formula, system, theory, remark, result
a-Si3N4 slab terminated by NH2 (4.3 nm⁻²) and NH (4.3 nm⁻²), "MoO2Cl2 adsorbed on a full inhibitor layer of 1,2,4-triazole (bound by triazole + NH2* → C2H2N3* + NH3; 3.4 per nm²), less one molecule per cell,, 1.16 nm² cell", transition-state theory on ωB97M-V//r2SCAN+rVV10, not checked against measurements; one patch of a glass that a learned potential made; the slab has a lower form; with estimated vibrations, "Arrhenius activation energy of molecular desorption at 400 °C 1.59 eV; lg(k_des/s⁻¹), molecular desorption, T = 250 °C 2.8; lg(k_des/s⁻¹), molecular desorption, T = 400 °C 6.2; lg(k_des/s⁻¹), molecular desorption, T = 550 °C 8.4"
amorphous SiO2 with 4.1×10¹⁴ OH/cm², "PH3 adsorbed, 1.45 nm² cell", transition-state theory on ωB97M-V//r2SCAN+rVV10, not checked against measurements; one patch of a glass that a learned potential made; the slab has a lower form, "Arrhenius activation energy of molecular desorption at 250 °C 0.34 eV; lg(k_des/s⁻¹), molecular desorption, T = 150 °C 10.7; lg(k_des/s⁻¹), molecular desorption, T = 250 °C 11.5; lg(k_des/s⁻¹), molecular desorption, T = 350 °C 12.0; lg(k_des/s⁻¹), molecular desorption, T = 450 °C 12.3"